{"formula": "uncovered (111) face of rhodium", "case": "surface Rh atom (bonded to 9 Rh, and to O of the adsorbate; 0.1 Å above the adsorbate-free surface's top heavy atom; one of 2 alike) beside intact adsorbed HCHO, coverage = 1.01/nm2", "xc": "r2SCAN+rVV10", "minimum Rh–Rh bond length [Å]": 2.65, "longest Rh–Rh bond length [Å]": 2.74, "Rh–O(ads) bond length [Å]": 2.12}